DFT results

Compound & Space group & System & Method & Remark & Result & observed \\
\hline
Ba3Mo2O9 & P63/mmc & - & r²SCAN & - & magnetic moment 0.0 μB per atom & - \\
CeTh2O6 & I4/mmm & ion: H, by: interstitial & the learned potential PET-OMat (on structures that it relaxed and DFT didn't) & - & migration barrier for interstitial H, by a learned potential 0.29 eV & - \\
tetragonal Cs2NaAgH4 & I-4, #82 & - & r²SCAN & - & formation energy -0.2 eV per atom & - \\
monoclinic Ba3PtN & P2_1/c, #14 & (10-2) surface & r2SCAN+rVV10 & - & work function 2.4 eV & - \\
Si impurity in strained Ge(001) under I (ε = +0.5%, Δμ_I = −0.4 eV) & - & - & r²SCAN & - & surface energy 0.705 J/m²; distance to a phase boundary 0.29 eV; segregation energy -0.0917 eV & - \\
trigonal Na2BaMgV2O8 & P-3m1, #164 & - & r²SCAN & - & formation energy -2.8 eV per atom & - \\
demicheleite-(Cl) (BiSCl) & - & - & DD-RSH-CAM with spin-orbit coupling & - & calculated band gap 2.1 eV & band gap 1.89 eV (SbSI type) \\
Ga3InAs4 at −2% strain & - & - & PBEsol & - & energy above the binaries 17.3 meV per atom & - \\
trigonal AgAlS2 & P3m1, #156 & (11-20) surface & r2SCAN+rVV10 & - & surface energy 0.6 J/m² & - \\
trigonal AcMgI & P-3m1, #164 & - & vdW-DF-cx & - & density 5.34 g/cm³; states at Fermi level 0.71 per eV per atom & - \\
tetragonal PrGaSi & I4_1md, #109 & (110) surface & r²SCAN & - & surface energy 1.1 J/m² & - \\
functionalized diamond (111) (θ_F = θ_NH2 = θ_OLi = 1/3, strain +3%) & - & - & PBEsol & - & grafting energy 0.764 eV per site & - \\
BaInGeH & P-3m1 & - & r2SCAN+rVV10 & - & formation energy -0.6 eV per atom & - \\
tetragonal Mg2GeSe4 & I-4, #82 & (001) surface & r2SCAN+rVV10 & - & semilocal ionisation energy 6.90 eV; semilocal electron affinity 4.70 eV & - \\
ZnTe, doped with 10^19.1 cm⁻³ Ag and 10^20.7 cm⁻³ S, grown at 1000 °C with anion share 1 & - & - & VASP (PBEsol) & - & log10 of the holes per cm³ 19.58; acceptor level 0.0579 eV; log10 of the compensating charge per cm³ 15.32; supersaturation -0.0171 eV & - \\
ScInS3 & I41/amd & - & r²SCAN & - & calculated least direct gap 1.85 eV & - \\
melilite-type Sr2ZnSi2O7 & - & - & r²SCAN & - & bulk modulus 98 GPa & - \\
SiO2: α-quartz with 1 N, 2 Na and 2 H added, and 1 O removed, in charge state +1, structure 39364f & - & - & r²SCAN & - & energy from the start 0.19 eV & - \\
GaSe, doped with 10^17.3 cm⁻³ Cd, grown at 800 °C with anion share 1 & - & - & our DFT code (r2SCAN) & - & log10 of the holes per cm³ 16.96; log10 of the compensating charge per cm³ 13.3; log10 of the solubility per cm³ 17.68; supersaturation -0.126 eV & - \\
orthorhombic CdGa2Se2S2 & Fmm2, #42 & (111) surface & HSE06, with the vacuum from r2SCAN+rVV10 & - & ionisation energy by HSE06 at the most stable face 6.37 eV; electron affinity by HSE06 4.34 eV & - \\
Si: the Si(001) surface with 3 O and 1 H added, structure 8f4bf8 & - & - & our DFT code (PBEsol) & - & energy from the start -0.10 eV & - \\
RbLuS2 & R-3m & - & r2SCAN+rVV10 & - & density 5.25 g/cm³; energy above competing phases -209 meV/atom; cohesive energy 5.02 eV/atom & - \\
Sr defect in Ga22In14N36 (layer thickness 10 nm) & - & - & VASP (HSE06 on PBE+U geometries) & - & level above the valence edge 0.8068 eV; barrier to electron capture 0.218 eV; log10 of the SRH lifetime -7.17 s; log10 of the internal quantum efficiency at 10 A/cm² 1.51 % & - \\
ScAl(BO3)2 & R-3 & - & r²SCAN & - & formation energy -3.1 eV per atom & - \\
tetragonal GdAlSi & I4_1md, #109 & - & r²SCAN & - & formation energy -0.7 eV per atom & - \\
monoclinic TlAg2AuTe2 & C2/m, #12 & (110) surface & r2SCAN+rVV10 & perhaps lowered by a distortion & surface energy 0.4 J/m² & - \\
perovskite CsCaCl3 & - & - & HSE06 & - & calculated least direct gap 7.07 eV & - \\
HfGeAs & P4/nmm & - & PBEsol & - & volume 18 Å³ per atom & - \\
Ge:Ga ([Ga] = 10^20.12 cm⁻³) grown at 800 °C & - & - & our DFT code (r2SCAN) & in holes, at the solubility limit & log10 of the doping limit per cm³ 20.88 & - \\
rhombohedral ThFeH6 & R-3m, #166 & - & r²SCAN & - & formation energy -0.3 eV per atom & - \\
cubic LiO & Fm-3m, #225 & - & PBE & - & largest atomic moment 0.91 μB; magnetisation 0.67 T; size of the spin polarisation at Fermi level 100 %; lead of parallel spins over the best other order 102 meV per magnetic atom & - \\
triclinic CuTaTc2S4 & P-1, #2 & ion: Cu, by: vacancy & the learned potential PET-MAD (on structures that it relaxed and DFT didn't) & - & migration barrier for Cu by vacancies, by a learned potential 0.24 eV; migration barrier for Cu by vacancies in all three directions, by a learned potential 0.50 eV & - \\